Calculated properties

FeSe$_4$V$_2$ (space group Cm) | r2SCAN+U and HSE06 | largest squared electromechanical coupling factor for thickness-shear vibration: 3.7 % | largest thin-film piezoelectric coefficient e$_{31}$,f: 0.53 C m⁻² | highest piezoelectric harvester figure of merit: 1.7 GPa